r2SCAN run on La3GaO [R-3m], S substituting for O, 1 in 7 (remark: doubtful) finished: energy of substitution = 3.12 eV
SCAN run on cubic Ca3SbBr3 [Pm-3m, cubic] finished: E_form = -1.98 eV atom⁻¹
AM05 run on monoclinic lutetium titanium oxide (Lu2Ti2O7) [C2/m, monoclinic], lutetium-site calcium (Ca_Lu), 1 in 6 (remark: doubtful: the moment doesn't fit the electron count, so bands are partly filled on this k-mesh) finished: net spin magnetization integrated over the cell = 0.577 Bohr magnetons, maximum spin magnetic moment on a single atom = 0.060 Bohr magnetons
HISS run on trigonal Ba-La-Co-Cu compound Ba3La6CoCu2 [P-31m, trigonal] finished: computed band gap = 0.00 eV
HISS run on trigonal barium vanadium cobalt oxide (BaV2CoO8) [P-3, trigonal], (10-10) surface plane, 13.4 Å film finished: computed band gap = 3.11 eV
BEEF-vdW run on AgInSbS4 [Imma] finished: volume = 24.3 Å³/atom
r2SCAN run on cubic Sr-Mg-Ag compound Sr2MgAg [Fm-3m, cubic] finished: length of lattice vector a = 8.091 Å
HISS run on orthorhombic Pt-Pd-Sn compound PtPd8Sn2 (001) [Immm, orthorhombic], 11.8 Å film finished: vacuum work function = 4.91 eV
r2SCAN+rVV10 run on monoclinic nickel bismuth fluoride (NiBi2F8) [C2/m, monoclinic] (remark: not the ground state) finished: maximum spin magnetic moment on a single atom = 1.766 Bohr magnetons
LDA run on InGa3Al2N6 [P31m], (10-10) surface, 9.6 Å film finished: ionization energy = 6.25 eV
PET-MAD-S 1.6 (machine-learned potential) run on tetragonal magnesium rhodium platinum boride (MgRh2PtB) [P4/mmm, tetragonal], neutral missing rhodium atom (v_Rh), 30-atom cell, from the pure elements finished: ΔEf = 0.91 eV
r2SCAN+SOC run on tetragonal Rh-Hg compound RhHg2 [P4/mmm, tetragonal], mercury-site cadmium (Cd_Hg), 1 in 16 (remark: doubtful: it includes the strain energy of another functional's geometry) finished: energy of substitution = -0.21 eV
r2SCAN run on CuGe2P3 [Cc], (010) surface, 5.7 Å film finished: mean NN distance = 2.257 Å, film thickness measured between the outermost atomic centers = 4.155 Å, smallest interatomic separation = 2.205 Å
PBEsol run on monoclinic AgBi2S3Cl (010) [P21/m, monoclinic], 6.0 Å film finished: surface energy per unit area = 0.53 J/m^2
optB88-vdW run on monoclinic yttrium scandium aluminum nitride (YSc2Al3N6) [P2/m, monoclinic] (remark: doubtful: it includes the strain energy of another functional's geometry) finished: ΔE_mix vs. P2/m YSc5N6 and P2/m YAl5N6 = 143.2 meV per atom
PBEsol run on Ruddlesden-Popper Ba2ZrO4 [I4/mmm, tetragonal], barium-site tantalum (Ta_Ba), 1 in 10 finished: energy of substitution = 5.56 eV